interstitial molecular H$_{2}$ in amorphous indium gallium oxide (In:Ga = 1:1), mean over sites beside voids; HSE06 + transition-state theory with r²SCAN prefactors (remark: a learned potential made the glass; not checked against measurements); log10 of the lowest-barrier hop's rate per second (charge 0, H2 moves to another place, at 100 °C) -0.6; log10 of the lowest-barrier hop's rate per second (charge 0, H2 moves to another place, at 250 °C) 3.1; log10 of the lowest-barrier hop's rate per second (charge 0, H2 moves to another place, at 400 °C) 5.1
corundum (Al$_{2}$O$_{3}$), Pd on the Al site ($\mathrm{Pd_{Al}}$), net spin 1 μB at charge 0 and 2 μB at charge -1; hybrid DFT (HSE06); mass-weighted displacement ΔQ between the charge states (0/-1) 1.63 amu^½ Å; largest displacement of an atom between the charge states (0/-1) 0.13 Å
clean GaAs(110), surface Ga atom (bonded to 3 As, and to O of the adsorbate; 0.5 Å below the adsorbate-free surface's top heavy atom) beside intact adsorbed acetic acid, coverage 0.74 per nm²; PBEsol ΔSCF on r²SCAN+rVV10 geometries (remark: its lab check passed, but had no case like this); core-level Ga 2p3/2 binding-energy shift (relative to the substrate's own line) 0.18 eV
interstitial H in amorphous In-Ga-Zn oxide (In:Ga:Zn = 2:1:2), mean over samples; HSE06 + transition-state theory with r²SCAN prefactors (remark: a learned potential made the glass; the activation energy is too high, to judge by measurements); log10 of the defect's diffusivity in cm²/s (at 100 °C, Fermi level at the conduction band minimum, with trapping at charge -1) -18.4; log10 of the defect's diffusivity in cm²/s (at 200 °C, Fermi level at the conduction band minimum, with trapping at charge -1) -14.8; log10 of the defect's diffusivity in cm²/s (at 300 °C, Fermi level at the conduction band minimum, with trapping at charge -1) -12.5; log10 of the defect's diffusivity in cm²/s (at 400 °C, Fermi level at the conduction band minimum, with trapping at charge -1) -10.8